r2SCAN+rVV10 run on alpha-cristobalite SiO₂(101) initially bearing 4.9 × 10¹⁴ F/cm², with one O replaced by 2 F at each of 3.7 × 10¹⁴ sites/cm², 1.63 nm² surface cell finished: number of broken back bonds per cell = 0.0